formula  case  theory  remark  average chain tilt angle with respect to the surface normal [degrees]
unmodified tantalum (110)  ordered monolayer of the phosphonic acid C6H2F5O3P (R-PO(OH)2 → RPO3H* + ½ H2, R = pentafluorophenyl), 3.26 molecules/nm², 2 per cell  rev-vdW-DF2  this kind of calculation missed its lab check; such tilts were far too large  34.5
bare NiAl(110)  ordered monolayer of the thiol C6HF5S (R-SH → RS* + ½ H2, R = pentafluorophenyl), 3.46 molecules per nm², 2 per cell  rev-vdW-DF2  this kind of calculation missed its lab check; such tilts were far too large  38.5
clean wz-ZnO(101̄0) surface  ordered monolayer of the thiol C11H24S (R-SH → RS* + H*, R = undecyl, H* on a surface anion), 4.47 molecules/nm², 3 per cell  rev-vdW-DF2  this kind of calculation missed its lab check; such tilts were far too large  38
bare (101̄0)-oriented GaN surface  ordered monolayer of the sulfonic acid C8H18O3S (R-SO3H → RSO3* + H*, R = octyl, H* on a surface anion), 4.06 molecules/nm², 2 per cell  rev-vdW-DF2  this kind of calculation missed its lab check; such tilts were far too large  43